DFT results

* Mg3Zn4S3Se4 (Imm2), phosphorus on the selenium site (P_Se) (site 4 of 4), 12.5% P: DFT (PBEsol) lattice constant a 3.936 Å, lattice constant b 3.938 Å, lattice constant c 40.19 Å, mean distance from the doped site to its 4 nearest neighbours 2.330 Å, change in volume per atom -0.988 %
* TiSn2Se6 (C2/m): PBE+D3(BJ) lattice constant a 19.88 Å, lattice constant b 3.728 Å, lattice constant c 5.828 Å, density 5.836 g/cm³, mean distance to the nearest neighbour 2.638 Å, β of the conventional cell 90.63 °
* 4H-ZnS (P63mc), gold on the zinc site (Au_Zn) (site 1 of 2), 1 in 16: DFT (PBE) lattice constant a 3.849 Å, lattice constant c 12.69 Å, mean distance from the doped site to its 4 nearest neighbours 2.474 Å, change in volume per atom 0.889 %
* β-Si3N4, carbon on the nitrogen site (C_N) (site 2 of 2), 1 in 24: DFT (PBE) lattice constant a 7.703 Å, lattice constant c 2.921 Å, mean distance from the doped site to its 3 nearest neighbours 1.818 Å, change in volume per atom 0.956 %